Calculated properties

crystal; symmetry; functional; result
(11-2) Ca₂Sc₄SiS₅ surface; P2/m; DFT (r2SCAN); surface formation energy 0.63 J/m2
BeGeN₂; P-42c; DFT (r2SCAN); average volume per atom 9.2 Å3/atom
K4AgPO4; P21/m; DFT (r2SCAN); magnetic moment per atom 0.00 μB per atom
ReTcB4; Pmmn; DFT (r2SCAN); average volume per atom 9.0 Å3/atom